Calculated properties

r2SCAN-D4/SMD//B3LYP-D4 gives the solution reaction HCl + Mo(O)2(OH)(NHMo(O)2(OH)) → Mo(O)2(OH)(NH2) + Mo(O)2Cl(OH) (solvent: water) (1 mol dm⁻³ in pure water, undissociated forms, no explicit solvent) (remark: checked against only a few measurements) a Gibbs free energy of reaction at 25 °C of -83.1 kJ mol⁻¹.
r2SCAN+rVV10//rev-vdW-DF2 gives SiCl4/Si-terminated Mo3Si(110) with an I precoverage of 5.9 nm⁻² (cell cross-section 1.35 nm^2) (remark: the same calculation in rev-vdW-DF2 missed its lab check on clean surfaces) a surface binding energy of the adsorbate, E_b (negative if bound) of -0.34 eV and a ΔE_ads relative to the clean surface (positive = weaker adsorption) of 0.13 eV.
DLPNO-CCSD(T)/CBS//B3LYP-D4 plus ωB97M-V/SMD solvation gives HF + GeF2(OH)(GeH3) → GeH4 + GeF3(OH) (in water) (1 mol dm⁻³ in pure water, undissociated forms, no explicit solvent) (remark: checked against only a few measurements; the continuum hydrates HF too weakly) a Gibbs free energy of reaction at 25 °C of 13.0 kJ mol⁻¹.
r2SCAN+rVV10 predicts that the band of the scissor of NH2 bonded to Si (4 modes per cell) at the reacting site after the step N-H* + HfCl4 → N-HfCl3* + HCl on β-Si3N4(10-10) with 4.5 NH2 and 4.5 NH per nm² (1.3 nm² cell) (remark: not checked against measurements; the product may have lower forms) has an infrared intensity per cell for polarization perpendicular to the surface of 50 km/mol.
HSE06 on r2SCAN geometries predicts that an H on metal at an O vacancy holding one H (charge -1; with two electrons trapped on metals) in indium zinc oxide (amorphous, 1 In per 3 Zn) (remark: such values missed their lab check, which had only other elements; a learned potential made the glass; most sites may ionize in a larger cell; some sites aren't minima in HSE06; some sites include a lasting rearrangement of the glass; most sites are probably less stable than at charge +1) has an unsigned quadrupolar coupling C_Q of the ²H nucleus, average of 27 sites of 0.065 MHz, a ²H quadrupole coupling e²qQ/h (C_Q), smallest magnitude among 27 sites of 0.032 MHz, a ²H C_Q magnitude (max. of 27 sites) of 0.095 MHz, a 1σ scatter of absolute ²H C_Q values over 27 sites of 0.014 MHz, a mean absolute value of C_Q(H-2) over the 7 sites bonded to 1 In plus 1 Zn of 0.067 MHz and a mean magnitude of the nuclear quadrupole coupling constant C_Q of ²H over the 15 sites bonded to 2 Zn of 0.063 MHz.
r2SCAN ΔSCF on r2SCAN+rVV10 geometries gives a C atom (in C2H3O2; bonded to 3 H and C) of the adsorbed product of the step OH* + AcOH → OAc* + H2O on hydroxylated bixbyite In2O3(111) surface with 3.4 bridging OH groups per nm² (surface concentration Γ = 0.56 nm⁻²) (remark: the product may have lower forms) a C 1s core ionization energy (relative to the vacuum level of the surface with no adsorbate, calibrated using one experimental peak) of 289.86 eV.
PBEsol ΔSCF on r2SCAN+rVV10 geometries gives a surface O atom (bonded to 2 Hf, and to Zr of the adsorbate; 0.6 Å below the adsorbate-free surface's top heavy atom) beside the adsorbed product of the step O-H* + O-Zr(OH)3* → (O)2Zr(OH)2* + H2O (earlier: ZrCl4 binds at O-H and loses Cl as HCl, then H2O replaces the grafted group's Cl with OH, releasing HCl (three times)) on hydroxylated monoclinic HfO2(-111), with 2.3 terminal OH and 2.3 bridging OH per nm² (coverage 0.76 per nm²) (remark: its lab check passed, but had no case like this; the product may have lower forms) an O 1s core ionization energy (relative to the vacuum level of the surface with no adsorbate, calibrated using one experimental peak) of 535.60 eV and an O 1s BE shift from the substrate signal of 0.25 eV.
r2SCAN ΔSCF predicts that the gallium–germanium complex (GaAl–GeAl) in aluminium nitride (AlN) (charge +1, atom: Ge with 4 N at 1.87 to 1.88 Å, part of the defect) (remark: such values missed their lab check) has a Ge 2p binding energy minus that of germanium substituting for aluminum in charge state +1 of -0.03 eV, an initial-state term of ΔE_B(Ge 2p) (reference: Ge on the Al site, defect charge +1) of -0.02 eV and a final-state relaxation contribution to the Ge 2p BE shift (reference: Ge on the Al sublattice at charge +1) of -0.01 eV.